| formula | space group | case | theory | remark | isotropic hf interaction constant a of ⁶⁹Ga [MHz] | axial hyperfine coupling constant b of ⁶⁹Ga (with A∥ = a + 2b) [MHz] |
|---|---|---|---|---|---|---|
| wurtzite GaN | - | F_N–Fe_Ga complex, charge +1, spin 2, about Cs symmetry, nucleus: Ga with 4 N at 1.94 to 1.95 Å, 3.01 Å from the atom with the most spin, mean of 2 alike | PBEsol on HSE06 geometries | the isotropic part lacks core polarization | 11.4 | 1.13 |
| beta-Ga2O3 | C2/m | Nb on Ga's site, charge +1, spin 1/2, on the Ga site with 6 O at a mean 2.00 Å, about Cs symmetry, nucleus: Ga with 6 O at 1.92 to 2.08 Å, 3.12 Å from the atom with the most spin, mean of 2 alike | DD-PBE0 on HSE06 geometries | the isotropic part lacks core polarization | 194 | 2.43 |
| zinc-blende GaAs | F-43m | Ga on As's site next to Ga on As's site, charge +1, spin 1/2, about Cs symmetry, nucleus: Ga with 4 Ga at 2.56 to 2.91 Å, part of the defect and with the most spin | r2SCAN on HSE06 geometries | the ground state is unsure; the isotropic part lacks core polarization; in a test radical the isotropic part was over 25% off the all-electron value | -189 | 78.1 |